{"formula": "FrAu2CuSe2", "sg": "C2/m", "xc": "r²SCAN", "hole mass (harmonic mean over directions) [m_e]": 0.503}
{"formula": "Ga3AlAs3Sb", "sg": "Amm2", "xc": "AK13", "hole mass (harmonic mean over directions) [m_e]": 0.182}
{"formula": "LiLuSi2O6", "sg": "R-3, #148", "xc": "WC", "hole mass (harmonic mean over directions) [m_e]": 1.624}
{"formula": "Li2CaCl2Br2", "sg": "Cmmm, #65", "xc": "PBEsol", "hole mass (harmonic mean over directions) [m_e]": 0.857, "shear modulus (Hill average) [GPa]": 9.36, "Young's modulus (Hill average) [GPa]": 24.62, "Poisson's ratio (Hill average)": 0.315, "longitudinal speed of sound in a polycrystal [km/s]": 3.444}
{"formula": "B2PN", "sg": "R3m, #160", "xc": "r²SCAN", "hole mass (harmonic mean over directions) [m_e]": 0.289, "shear modulus (Hill average) [GPa]": 194.7, "Young's modulus (Hill average) [GPa]": 453.3, "elastic constant C11 [GPa]": 451.2, "elastic constant C12 [GPa]": 106.6}
{"formula": "Li6PO5I", "sg": "F-43m, #216", "xc": "PBEsol", "remark": "doubtful", "hole mass (harmonic mean over directions) [m_e]": 3.081}
{"formula": "TiSi3C4", "sg": "P3m1, #156", "xc": "GLLB-SC", "hole mass (harmonic mean over directions) [m_e]": 0.816}
{"formula": "K2CaTe2", "sg": "Ibam, #72", "xc": "MGGAC", "hole mass (harmonic mean over directions) [m_e]": 1.770}
{"formula": "AlInGa4P4Sb2", "sg": "P1, #1", "xc": "r²SCAN+SOC", "hole mass (harmonic mean over directions) [m_e]": 0.181}
{"formula": "LuNbO4", "sg": "F-43m, #216", "xc": "r²SCAN+D3(BJ)", "remark": "doubtful", "hole mass (harmonic mean over directions) [m_e]": 2.017}
{"formula": "YScAs2O8", "sg": "I-4m2, #119", "xc": "HISS", "remark": "doubtful", "hole mass (harmonic mean over directions) [m_e]": 2.727}
{"formula": "ScTaO4", "sg": "P21/c", "xc": "PBEsol", "hole mass (harmonic mean over directions) [m_e]": 2.722, "shear modulus (Hill average) [GPa]": 101.3, "Young's modulus (Hill average) [GPa]": 261.3, "Poisson's ratio (Hill average)": 0.290, "longitudinal speed of sound in a polycrystal [km/s]": 7.094}
{"formula": "Zn3SiGe2P6", "sg": "C2, #5", "xc": "r²SCAN", "hole mass (harmonic mean over directions) [m_e]": 0.233, "highest zone-centre vibration of the computed cell [cm⁻¹]": 472.1, "energy of mixing from ZnGeP2 and ZnSiP2 in the P-4m2 structure [meV/atom]": -0.524}
{"formula": "Ba2BN2I", "sg": "R-3m, #166", "xc": "SG4", "remark": "doubtful", "hole mass (harmonic mean over directions) [m_e]": 1.927}
{"formula": "KAgTl2O2", "sg": "Cm", "xc": "EV93", "hole mass (harmonic mean over directions) [m_e]": 1.192}
{"formula": "CdHgZn2Te4", "sg": "P-42m, #111", "xc": "vdW-DF-cx", "hole mass (harmonic mean over directions) [m_e]": 0.107}